Computed values

compound & symmetry & case & theory & remark & result \\
\hline
interstitial H in amorphous Ga-Zn oxide (Ga:Zn = 5:1) & - & charge -1, as a hydroxyl whose O is bonded to Ga at 1.96 Å, Ga at 1.97 Å, with the next O 2.02 Å from H & r2SCAN & a learned potential made the glass; this method's wavenumbers just missed their lab check & harmonic ν(O-H) 3550 cm⁻¹; d_O-H 0.974 Å; net Bader charge of H 0.60 e \\
a-In-Zn-O (cation ratio In:Zn = 1:3) & - & O atom (bonded to 4 Zn; to 3 Zn without the defect; 2.55 Å from the defect) at an O vacancy holding one H (charge -1; as H on metal; the missing O was bonded to 1 In and 3 Zn; nearest metals Zn at 1.5 Å, Zn at 1.8 Å, In at 2.0 Å, Zn at 2.5 Å and Zn at 3.1 Å) & LAK on r2SCAN geometries & such values missed their lab check; a learned potential made the glass; it may ionize in a larger cell; metals trap two of the electrons, and in HSE06 such forms are almost never as stable as charge +1 & oxygen-17 quadrupolar coupling C_Q 3.67 MHz \\
4H-SiC & P63mc & interstitial N next to interstitial N, 4H polytype, charge 0, C1 symmetry, local vibrational mode: the highest of 5 found about its light atoms, shared by the defect's N and N & r2SCAN & - & polar angle θ of the displacement relative to c (defect N with the smaller minimum N–C distance) 73 deg \\
adatom of Au on free-standing puckered monolayer SnSe & - & - & HSE06 & the defect holds the carrier little better than the perfect sheet does; the same atoms are lower as another defect; an unsure charge correction; such values missed their lab check & (−2/−1) level relative to the valence band maximum 2.05 eV; (−2/−1) level's depth below the conduction band minimum -0.45 eV; vacuum-referenced (-1/-2) charge transition level -2.72 eV \\
an isolated pair of neutral B and Ca atoms & - & lowest electronic state found, head-on collision, by centre-of-mass energy & scalar-relativistic CCSD(T) & not checked against measurements & classical turning point at 1 eV 1.872 Å; classical turning point at 3 eV 1.660 Å; classical turning point at 10 eV 1.267 Å; classical turning point at 30 eV 0.979 Å; classical turning point at 100 eV 0.727 Å; classical turning point at 300 eV 0.4947 Å \\
near-surface C out-diffusion in tetragonal WSi2(112) (Si-terminated) & - & C coverage 1.2 nm⁻², lowest-energy subsurface site (depth ≤ 2.15 Å) → lowest-energy adsorption site & r2SCAN+rVV10 + harmonic transition-state theory on rescaled rev-vdW-DF2 geometries and vibrations & not checked against measurements; a lower route may have been missed & base-10 logarithm of the rate constant in s⁻¹ at 200 °C 9.1; base-10 logarithm of the rate constant in s⁻¹ at 300 °C 9.8; base-10 logarithm of the rate constant in s⁻¹ at 400 °C 10.3 \\
clean (110) surface of NiAl & - & C atom (bonded to O and Ni, and to Ni of the surface; one of 2 alike) of intact adsorbed Ni(CO)4, surface coverage 1.08 nm⁻² & r2SCAN+rVV10 & partly dissociated, with a bond stretched by over 18%; at best metastable, as a reacted form is lower & C-O bond distance 1.16 Å; C-Ni bond distance 2.14 Å; C–Ni bond length to the surface 1.78 Å; vertical position with respect to the top non-H surface atom prior to adsorption 1.8 Å \\
amorphous In-Ga oxide (In:Ga = 1:5) & - & O atom (bonded to 1 In and 3 Ga at 1.86 to 2.32 Å), defect-free, quenched sample 2 & LAK on r2SCAN geometries & such values missed their lab check; a learned potential made the glass & oxygen-17 quadrupolar coupling C_Q -2.57 MHz \\
near-interface Si vacancy at SiO2 on Si(001) (model 3) & - & distance to interface 2: 2.0 Å, within Si, site coordination: 4 Si, Fermi level: Si VBM, reference phase: Si & HISS & one site in one model; a nearby site is lower; a lower state of another sort isn't counted; not checked against measurements & formation energy for a defect charge of +2 4.20 eV \\
monoclinic hafnium(IV) oxide & - & Si_Hf-N_O pair, charge +3, on the O site with 3 Hf at 2.04 to 2.14 Å, atom: N with 2 O at 1.42 to 1.46 Å, 1 Si at 1.82 Å and 1 Hf at 2.55 Å, part of the defect & HSE06 ΔSCF on r2SCAN geometries & such values missed their lab check & N 1s BE shift referenced to the nitrogen-on-oxygen defect with charge -1 7.00 eV \\
gas-phase reaction Al(Me-amd)Cl2 → AlCl2 + Me-amd & - & Me-amd: N,N'-dimethylacetamidinate & r2SCAN-D4//PBE0-D3(BJ) & not checked against measurements & ΔrH(298 K) 489.0 kJ mol⁻¹ \\
α-cristobalite SiO2(101) with 4.9 single silanols per nm² & - & band of the Si-O stretch of OH bonded to Si (mixed with the motion of the slab's own bonds; bend of OH bonded to Si; one mode per cell) at the reacting site before the step O-HfCl3* + N2H4 → O-HfCl2(NHNH2)* + HCl (earlier: HfCl4 binds at O-H and loses Cl as HCl), 1.6 nm² cell & r2SCAN+rVV10 & not checked against measurements & per-cell infrared absorption intensity for light polarized normal to the surface 11 km/mol \\
(10-10) 180° domain wall in wurtzite Ga0.833Y0.167N & - & IDB* zigzag inversion boundary, a single random decoration of 216 lattice sites & r2SCAN+rVV10 & - & a-axis lattice parameter (single domain) 3.285 Å; monodomain lattice parameter c 5.251 Å \\
interstitial boron at the Σ = 5 (310)[001] symmetrical tilt grain boundary in Al3Sc (L12 structure) & - & A = 1.06 nm² per solute & PBEsol & not checked against measurements & Rice-Wang change in work of separation per solute atom, solute left in its as-cleaved position (negative if embrittling) 0.43 eV \\
NH2/NH-terminated β-Si3N4(0001) (6.0 NH2/nm², 6.0 NH/nm²) & - & etch step (*N)2SiF2 + HF(g) + iPrOH(g) → (*N)SiF3 + *NH + CH3(CH(CH3)(OH))(g) (HF breaking the Si-N back bond, with iPrOH as the proton's relay; once the site has reacted with 1 HF; the site also has a dative bond to *NH2), supercell cross-section 1.50 nm² & rev-vdW-DF2//r2SCAN+rVV10 & not checked against measurements; a lower adsorbed state, with the proton already passed, may exist & energy change on co-adsorbing the two unreacted molecules (negative means bound) -1.51 eV \\
GaSe-type AlS monolayer on a polar α-In2Se3 monolayer & - & 2×2 on √3×√3 cells, rotated by 30°, the polar layer strained to fit, the polar layer's dipole away from GaSe-type AlS, which lies on its sixfold side & r2SCAN+rVV10 & not checked against measurements & valence band offset (GaSe-type AlS's edge minus the polar layer's) 0.396 eV; valence band edge of GaSe-type AlS relative to the vacuum below the polar layer -5.092 eV; conduction band offset (GaSe-type AlS's edge minus the polar layer's) 1.471 eV; conduction band edge of GaSe-type AlS relative to the vacuum below the polar layer -2.856 eV \\
short-circuited Ta(110)/wurtzite AlN(0001)/Ta(110) capacitor & - & 8 cation layers thick, bcc Ta strained to match the film, abrupt interfaces, single domain & PBEsol on r2SCAN+rVV10 geometries & not checked against measurements & out-of-plane electric field Ez inside the film (negative if antiparallel to P) 3.1 MV/cm \\
free-standing (001) slab of polar orthorhombic (Pca21) Hf0.5Zr0.5O2 with 12 cation layers & - & polar direction c, Hf/Zr/Hf/Zr plane sequence, per 26 Å² cell the positive face gains 1 F⁻ and the negative face has as many O replaced with F & r2SCAN+rVV10 & not checked against measurements; rough, as the bare film leaves this phase & reaction energy ΔEr of the bare film with HF, releasing H2O, per pair of charges placed on the faces (negative if exothermic) -2.725 eV \\
isolated neutral C–Ar atom pair & - & spin-polarized (unrestricted), lowest state found & scalar-relativistic r2SCAN & - & ⟨S²⟩ value at R = 0.35 Å 0.00; ⟨S²⟩ value at R = 0.4 Å 0.00; ⟨S²⟩ value at R = 0.45 Å 0.00; ⟨S²⟩ value at R = 0.5 Å 0.00; ⟨S²⟩ value at R = 0.6 Å 2.01; ⟨S²⟩ value at R = 0.7 Å 2.01 \\
CoAl (cobalt monoaluminide) & Pm-3m, #221 & V_Al–O complex, O coordinated by 1 Co and 4 Al, one Co atom displaced from its own site onto the Al sublattice & r2SCAN & run without spin, though r2SCAN would give the crystal moments & O Bader charge -1.68 e; QTAIM atomic basin volume of O 10.8 Å³ \\
the gas-phase dissociation Ti(NEtMe)4⁺ → Ti(NEtMe)3⁺ (rearranged) + NEtMe & - & - & ωB97M-V//ωB97X-D3(BJ) & not checked against measurements & 0 K dissociation energy 1.98 eV \\
RuAl(110) + 8.0 N/nm² (adsorbed on the bare surface) & - & 1.00 nm^2 surface supercell & r2SCAN+rVV10 & r2SCAN+rVV10's magnetism here may be an artefact; this coverage is unstable against its neighbours, or a lower structure was missed & mean Bader charge (added N bonded to 1 Al and 2 Ru) -1.24 e; mean N-Ru bond length (added N bonded to 1 Al and 2 Ru) 1.896 Å; mean N-Al bond length (added N bonded to 1 Al and 2 Ru) 1.865 Å \\
Pca21-phase Hf0.5Zr0.5O2 doped with 6.25% Y and 6.25% Ga (cation-site basis) and containing 3.12% compensating O vacancies (O-site basis) & - & cell and ions relaxed to zero stress, single Hf14Zr14Y2Ga2O62 SQS cell, single-domain state, 1 along the long axis, 3 along P measured from the fluorite phase & r2SCAN & not checked against measurements & elastic constant C44 74 GPa; elastic constant C55 58 GPa; elastic constant C66 91 GPa \\
corundum (aluminum(III) oxide) & - & V_Al-Cl_O pair, charge -1, spin 1/2, about C1 symmetry, nucleus: Cl with 3 Al at 2.18 to 2.37 Å, part of the defect, 2.63 Å from the atom with the most spin & HSE06 & the isotropic part lacks core polarization; in a test radical the isotropic part was over 25% off the all-electron value & isotropic part of the ³⁵Cl hyperfine interaction 41.6 MHz; anisotropic HFCC b for ³⁵Cl (A∥ = a_iso + 2b) 12.4 MHz \\
the aqueous half-reaction [Mn(OH)(H2O)5]²⁺ + H⁺ + e⁻ ⇌ [Mn(H2O)6]²⁺ & - & - & PBE0-D3(BJ)/SMD//B3LYP-D4 with no outer waters & the same calculation in ωB97M-V/SMD missed its lab check; the method's mean absolute error on like measurements is 0.38 V & standard half-cell reduction potential versus SHE 1.71 V \\
gas-phase reaction ZnEtCl → ZnHCl + C2H4 & - & - & r2SCAN-D4//PBE0-D3(BJ) & not checked against measurements & ΔH_rxn at 298 K 112.8 kJ mol⁻¹ \\
Ga2O3 with an amorphous structure & - & O atom (neighbours Ga at 1.85 Å (which has 5 O), Ga at 1.87 Å (4 O), Ga at 1.92 Å (5 O)), quenched sample no. 3, free of defects, convolved with a 1 eV broadening function, energies calibrated on the observed peak of ZnO & r2SCAN with half a core hole & not checked against measurements; a learned potential made the glass & σ_peak (O K-edge absorption, 1st of 4 peaks) 1.13 Mb; O K-edge XAS intensity at the top of peak 2 of 4 (as a cross section) 0.82 Mb; O K-edge XANES peak cross-section (peak 3 of 4) 0.75 Mb; oxygen K-edge X-ray absorption cross section at peak 4 of 4 0.71 Mb \\
polar Pca2₁ HfO2 containing La on 6.25% of cation sites together with compensating O-site vacancies on 1.56% of O sites & - & (111) film, equibiaxial strain +1%, one SQS realization, cell contents Hf30La2O63 & r2SCAN & not checked against measurements & mean static k value at fixed strain 24.2; film k value (static, out-of-plane, fixed strain) 23.2; average high-frequency dielectric constant ε∞ 4.67; ε11^S (static, a = long axis) 21.0; b-axis static k value at fixed strain 25.5; static k value along the polar c axis at fixed strain 26.0 \\
OH/H-terminated Si(100)-(2×1) (one of each per dimer, all OH on the same side of the dimer row) & - & (dimethylamino)trimethylsilane adsorbed, lateral cell area 1.18 nm², under 10 Pa of gas & transition-state theory on optB88-vdW//r2SCAN+rVV10 & not checked against measurements & log10 of the equilibrium site occupancy (fraction of sites) by the intact molecule at 250 °C, neglecting reactions -5.2 \\
the reaction SiO* → O* + Si* on Rh(111) & - & - & harmonic transition-state theory on rev-vdW-DF2 & this method missed its lab check on barriers & log₁₀ of the forward rate constant kf (s⁻¹) at 200 °C 1.5; log₁₀ of the forward rate constant kf (s⁻¹) at 300 °C 3.4; log₁₀ of the forward rate constant kf (s⁻¹) at 400 °C 4.7; base-10 logarithm of the per-site reverse rate constant in s⁻¹ at 300 °C and unit coverages 7.1; log10 of the fraction of gas-phase collisions with the surface that lead to reaction at 300 °C 0.0 \\
AlN in the NaCl (B1) structure containing 12.5% magnesium and 12.5% hafnium on the metal sites & - & 0 GPa, Al36Mg6Hf6N48 quasirandom supercell, single configuration & LDA & the same calculation in HSE06 missed its lab check & computed bandgap energy (counting any defect levels) 1.83 eV \\
isolated neutral V–Pd atom pair & - & state: lowest found, energy reference: free atoms & scalar-relativistic MP2 & not checked against measurements; less sure, as one determinant describes the pair poorly & V(r = 1.8 Å) -0.042 eV; V(r = 2 Å) -1.492 eV \\